{"compound": "K₃ScSb₂O₆", "space_group": "#164", "method": "DFT (r2SCAN)", "square root of the per-axis mean-square displacement (MSD) of K at 298 K [angstrom]": 0.113, "square root of the per-axis mean-square displacement (MSD) of Sc at 298 K [angstrom]": 0.079, "square root of the per-axis mean-square displacement (MSD) of Sb at 298 K [angstrom]": 0.077, "square root of the per-axis mean-square displacement (MSD) of O at 298 K [angstrom]": 0.114}
{"compound": "Ba₃ZnSb₂O₉", "space_group": "#194", "method": "DFT (r2SCAN)", "phonon free energy at 50 K [meV/atom]": 55, "phonon free energy at 100 K [meV/atom]": 52, "phonon free energy at 200 K [meV/atom]": 39, "phonon free energy at 298 K [meV/atom]": 17, "phonon free energy at 600 K [meV/atom]": -88, "phonon free energy at 1000 K [meV/atom]": -284}
{"compound": "Ba3Sc2Bi4", "space_group": "C2/m", "method": "r2SCAN+rVV10", "phonon free energy at 50 K [meV/atom]": 16, "phonon free energy at 100 K [meV/atom]": 6, "phonon free energy at 200 K [meV/atom]": -27, "phonon free energy at 298 K [meV/atom]": -73, "phonon free energy at 600 K [meV/atom]": -256, "phonon free energy at 1000 K [meV/atom]": -560}
{"compound": "Sr₃CaS₄", "space_group": "#123", "system": "T/K = 300", "method": "r2SCAN+rVV10", "wavenumber below which vibrational modes carry 50% of the heat current [cm-1]": 65, "wavenumber below which vibrational modes carry 90% of the heat current [cm-1]": 131}